DFT results

Q: What does DFT-PBEsol give for ZrSiC2 (space group Cm)?
A: The formation energy per atom is -0.01 eV atom⁻¹.